formula & case & functional & remark & result \\
\hline
wurtzite gallium nitride & Fe incorporated on the Ga sublattice neighboring a N vacancy defect (FeGa–VN), charge 0, spin 2, about Cs symmetry, nucleus: Ga with 3 N at 1.94 to 1.96 Å, 3.05 Å from the atom with the most spin, mean of 2 alike & r2SCAN on HSE06 geometries & - & ⁶⁹Ga nuclear quadrupole coupling eQV_zz/h 31.2 MHz; spin-up minus spin-down electron count in the atom's Voronoi cell -0.021 electrons \\
the reaction MoO2I2* + H* → MoO2I* + HI* on Mo(110) & - & harmonic transition-state theory on rev-vdW-DF2 & this method missed its lab check on barriers; a bond is so stretched that an adsorbate may be little more than its pieces; no saddle, and the path may rise further & log₁₀(k_−1/s⁻¹), reverse step, per site with θ = 1 for each reacting adsorbate, T = 300 °C 11.4 \\
electron-impact cracking of MoO$_{2}$Cl$_{2}$ gas to MoOCl$_{2}$⁺ + O + 2e⁻ & - & ωB97M-V//ωB97X-D3(BJ) & not checked against measurements & thermodynamic threshold (T = 0 K) 15.09 eV \\
single Cu adatom at an Ag-substituted close-packed step of Cu(100), with every second edge atom replaced by Ag & - & transition-state theory on PBEsol with r2SCAN+rVV10's prefactor & the same calculation in r2SCAN+rVV10 missed its lab check on barriers; the adatom is metastable, as it's lower once it enters or rearranges the surface; the added element's arrangement is assumed & rate constant k(25 °C) per path for descent of the step by hopping 0.0019 s⁻¹; rate constant k(100 °C) per path for descent of the step by hopping 2.3 s⁻¹; rate constant k(250 °C) per path for descent of the step by hopping 7700 s⁻¹; rate constant k(400 °C) per path for descent of the step by hopping 690000 s⁻¹ \\
TiN(100) (clean surface) & reaction Mo(NMe2)4 → C8H23MoN4* + H* (by C-H scission, on the surface's metal atoms; Mo(NMe2)4 = tetrakis(dimethylamido)molybdenum) at a full inhibitor layer of acetic acid (bound by AcOH → C2H3O2* + ½ H2; 5.6 per nm²), in-plane cell area 1.78 nm², pressure of the gas 10 Pa & transition-state theory on r2SCAN+rVV10 & not checked against measurements; from a constrained structure, not a true saddle; with estimated vibrations & lg of the reactive collision probability at the surface at 250 °C -38.0 \\
the reaction PO* → O* + P* on Ru/Si-terminated CsCl-type RuSi(110) & - & optB88-vdW//rev-vdW-DF2 & the same calculation in rev-vdW-DF2 missed its lab check & activation energy from the adsorbed reactant 1.02 eV \\
relaxed Si$_{0.75}$Ge$_{0.25}$(001) capped with SiO$_{2}$ & Si atom (bonded to 1 O at 1.67 Å, 2 Si at 2.36 to 2.37 Å and 1 Ge at 2.40 Å; 1.0 Å into the Si0.75Ge0.25 from the interface) in a stack & HSE06 ΔSCF & atoms' shifts narrowly missed their lab check; one small model of the interface; the alloy is an ordered stand-in; the frozen core made Si's shifts 12% too large in test molecules & Si 2p chemical shift from the average binding energy in the bulk-like region of the Si$_{0.75}$Ge$_{0.25}$ 0.94 eV \\
hydroxylated monoclinic ZrO2(-111), with 4.5 bridging OH per nm² & HfCl4 adsorbed, 1.33 nm² cell & r2SCAN+rVV10 & not checked against measurements; includes a rearrangement of the surface & adsorption energy for molecular (undissociated) adsorption, negative if favourable -3.46 eV \\
Ti-site-substituted SrTiO$_{3}$ in the perovskite structure (2 Hf per 8 f.u.) & a single unstressed quasi-random cell & DFT-PBEsol & not checked against measurements & energy of formation from the perovskites, 0.75 SrTiO$_{3}$ + 0.25 SrHfO$_{3}$ 53.6 meV per formula unit \\
Co(CO)(NO)* dissociation into Co(CO)* and NO* on the Al/Co-terminated CoAl(110) surface & - & rev-vdW-DF2 & the saddle has no imaginary mode on a rigid slab & length of the breaking Co-O bond in the transition state 2.58 Å; total net Bader charge of the adsorbed species in the TS geometry -1.48 e; ZPE correction to the forward barrier -0.04 eV \\
the aqueous cleavage of the Ge-O bond of Ge(OH)3-OSiH3 (a cluster model of SiGe's oxide) by HF & 3 further explicit waters, etchant at 1 mol/L, associative path & PBE0-D3(BJ)/SMD//B3LYP-D4 & this method missed its lab check; in ωB97M-V/SMD it lies below a neighboring minimum, so is no barrier from that side & ΔG(separated reactants → TS2) at 25 °C (H transfer) 21.3 kJ/mol \\
surface reaction CH$_{3}$N(CH$_{3}$)CHCHN(CH$_{3}$)CH$_{3}$_ads → CH$_{3}$N(CH$_{3}$)CHCN(CH$_{3}$)CH$_{3}$_ads + H_ads on single-crystal Co(0001) & - & rev-vdW-DF2 & this method missed its lab check & activation energy from the adsorbed reactant 0.38 eV; apparent activation energy relative to the gas-phase reactant -1.55 eV \\
a-Al$_{2}$O$_{3}$ on ($\bar{2}$01)-oriented β-Ga$_{2}$O$_{3}$ & O atom (bonded to 3 Al at 1.78 to 1.93 Å; 2.3 Å from the defect's centre; 4.6 Å into the amorphous Al2O3 from the interface) at an O vacancy (charge 0; 5.4 Å into the amorphous Al2O3 from the interface) in a stack & HSE06 ΔSCF & atoms' shifts narrowly missed their lab check; one small model of the interface; the glass has partly ordered & O 1s chemical shift relative to the same atom in the absence of the defect -0.53 eV \\
gaseous CHCl2I & name: dichloroiodomethane & PBE0-D3(BJ)//ωB97X-D3(BJ) & - & vertical ionization energy 9.68 eV; adiabatic ionization potential 9.61 eV \\
a-SiO$_{2}$ slab with 4.1 surface OH per nm² & reaction O-H* + Hf(OtBu)4 → O-Hf(OtBu)3* + tBuOH (Hf(OtBu)4 = tetrakis(tert-butoxo)hafnium) at a full inhibitor layer of acetic acid (bound by AcOH + OH* → C2H3O2* + H2O; 3.4 per nm²), 1.45 nm² supercell & rev-vdW-DF2//r2SCAN+rVV10 & not checked against measurements; one patch of a glass that a learned potential made; the slab has a lower form & reaction energy before product desorption, relative to the separated reactants -0.09 eV \\
wurtzite AlN with 18.8% Ca on the cation sublattice compensated by V_N on 6.25% of N sites & unstressed, disorder represented by a single Al$_{39}$Ca$_{9}$N$_{45}$ quasirandom cell & DFT (LDA) & - & ε$_{⊥}$(0) relative to c at fixed strain 9.77; low-frequency dielectric constant for E ∥ c, clamped cell 15.04 \\